At the GFN1-xTB (tight binding) level, cubic cobalt monosilicide in #225 shows an E − E(P213) of 138.4 meV per atom.